Computed values

Compound	Symmetry	Case	Theory	Remark	Result
(10-10) YAlSi surface	P-62m	thickness t = 12.1 Å	r2SCAN meta-GGA	-	mean nearest-neighbour distance 2.688 Å; slab thickness between the outermost nuclei 10.92 Å; shortest interatomic distance d$_{min}$ 2.545 Å
(001) Pd$_2$AsSe surface	P2$_1$/c	thickness t = 11.4 Å	r2SCAN meta-GGA	-	mean nearest-neighbour distance 2.474 Å; slab thickness between the outermost nuclei 11.20 Å; shortest interatomic distance d$_{min}$ 2.423 Å
(100) HfNbAg surface	P4/nmm	thickness t = 6.8 Å	r2SCAN meta-GGA	-	mean nearest-neighbour distance 2.811 Å; slab thickness between the outermost nuclei 5.263 Å; shortest interatomic distance d$_{min}$ 2.764 Å
(100) ordered Mg$_{0.2}$Hg$_{0.4}$Zn$_{0.4}$Te surface	Imm2	thickness t = 4.4 Å	HSE06 hybrid DFT	-	mean nearest-neighbour distance 2.665 Å; slab thickness between the outermost nuclei 3.266 Å; shortest interatomic distance d$_{min}$ 2.579 Å
(100) CaFeSn$_3$ surface	I4mm	thickness t = 7.1 Å	GGA-PBEsol	-	mean nearest-neighbour distance 2.669 Å; slab thickness between the outermost nuclei 5.017 Å; shortest interatomic distance d$_{min}$ 2.473 Å
La3Bi2Se	-	(10-10) film, about 12 Å thick (on the ordered crystal's own axes), with Sb for the outermost Bi	GGA-PBEsol	-	mean nearest-neighbour distance 3.042 Å; z$_{max}$ − z$_{min}$ of the atomic positions 10.33 Å; minimum distance d$_{min}$ from a substitution site to any atom in the rest of the slab 3.081 Å
TiZn$_3$	-	(0001)-oriented film, thickness of about 8 Å, with substitution of the outermost Zn by Cd	GGA-PBEsol	-	mean nearest-neighbour distance 2.658 Å; z$_{max}$ − z$_{min}$ of the atomic positions 7.291 Å; minimum distance d$_{min}$ from a substitution site to any atom in the rest of the slab 2.841 Å
(10-11) Ni$_2$AuSn$_2$Sb$_2$ surface	R-3m	thickness t = 3.7 Å	r2SCAN meta-GGA	-	mean nearest-neighbour distance 2.550 Å; slab thickness between the outermost nuclei 2.067 Å; shortest interatomic distance d$_{min}$ 2.491 Å
(010) W$_3$B surface	Cmcm	thickness t = 9.2 Å	r2SCAN meta-GGA	-	mean nearest-neighbour distance 2.316 Å; slab thickness between the outermost nuclei 7.647 Å; shortest interatomic distance d$_{min}$ 2.258 Å
Ti5Nb2	C2/c	(001) surface, 8.0 Å film	r2SCAN meta-GGA	-	mean nearest-neighbour distance 2.648 Å; slab thickness between the outermost nuclei 7.598 Å; shortest interatomic distance d$_{min}$ 2.551 Å
potassium hexachlorotechnetate(IV)	-	(111)-oriented film, thickness of about 11 Å, with substitution of the outermost K by Cs	GGA-PBEsol	-	mean nearest-neighbour distance 2.562 Å; z$_{max}$ − z$_{min}$ of the atomic positions 8.597 Å; minimum distance d$_{min}$ from a substitution site to any atom in the rest of the slab 3.403 Å
(100) TiNi$_2$Cu surface	Pmmn	thickness t = 6.3 Å	r2SCAN meta-GGA	-	mean nearest-neighbour distance 2.458 Å; slab thickness between the outermost nuclei 4.258 Å; shortest interatomic distance d$_{min}$ 2.434 Å
(110) HfNbMnCo surface	F-43m	thickness t = 6.5 Å	r2SCAN meta-GGA	-	mean nearest-neighbour distance 2.613 Å; slab thickness between the outermost nuclei 4.594 Å; shortest interatomic distance d$_{min}$ 2.524 Å
(11-20) CaPtAl$_2$ surface	R3m	thickness t = 4.3 Å	r2SCAN meta-GGA	-	mean nearest-neighbour distance 2.571 Å; slab thickness between the outermost nuclei 3.155 Å; shortest interatomic distance d$_{min}$ 2.418 Å
(100) TiNiGe$_2$ surface	P4/nmm	thickness t = 11.0 Å	r2SCAN meta-GGA	-	mean nearest-neighbour distance 2.460 Å; slab thickness between the outermost nuclei 9.607 Å; shortest interatomic distance d$_{min}$ 2.256 Å
Zr4ZnGaC2	P-6m2	(11-20) surface, 8.2 Å film	r2SCAN meta-GGA	-	mean nearest-neighbour distance 2.282 Å; slab thickness between the outermost nuclei 6.563 Å; shortest interatomic distance d$_{min}$ 2.153 Å
RuWO5	Pmma	(110) surface, 4.0 Å film	r2SCAN meta-GGA	-	mean nearest-neighbour distance 1.783 Å; slab thickness between the outermost nuclei 4.463 Å; shortest interatomic distance d$_{min}$ 1.685 Å
InSnTe	R-3m	sheet, 1 layer	r2SCAN+D3(BJ)	-	mean nearest-neighbour distance 2.814 Å; z$_{max}$ − z$_{min}$ of the atomic positions 9.221 Å; a 4.451 Å
BaGeAs	P-6m2	(11-20) surface, 4.6 Å film	r2SCAN meta-GGA	-	mean nearest-neighbour distance 2.833 Å; slab thickness between the outermost nuclei 2.606 Å; shortest interatomic distance d$_{min}$ 2.570 Å
PtSn$_2$V$_2$Se$_{10}$	Cm	2D form, 1L	r2SCAN+rVV10	not the ground state	mean nearest-neighbour distance 2.540 Å; z$_{max}$ − z$_{min}$ of the atomic positions 3.382 Å; a 3.571 Å; cell length b 32.52 Å
(11-20) CoPtNi$_5$ surface	R3m	thickness t = 3.8 Å	GGA-PBEsol	-	mean nearest-neighbour distance 2.338 Å; slab thickness between the outermost nuclei 2.769 Å; shortest interatomic distance d$_{min}$ 2.189 Å
Mo3Zn2N	P4132	(001) surface, 10.1 Å film	r2SCAN meta-GGA	-	mean nearest-neighbour distance 2.209 Å; slab thickness between the outermost nuclei 9.257 Å; shortest interatomic distance d$_{min}$ 1.962 Å
Hf4ZrSe10	C2/m	sheet, 1 layer	r2SCAN+D3(BJ)	-	mean nearest-neighbour distance 2.667 Å; z$_{max}$ − z$_{min}$ of the atomic positions 3.119 Å; a 6.511 Å; cell length b 18.80 Å
Zr$_2$Ge	-	(101)-oriented film, thickness of about 10 Å, with substitution of the outermost Ge by Al	GGA-PBEsol	-	mean nearest-neighbour distance 2.769 Å; z$_{max}$ − z$_{min}$ of the atomic positions 8.876 Å; minimum distance d$_{min}$ from a substitution site to any atom in the rest of the slab 2.770 Å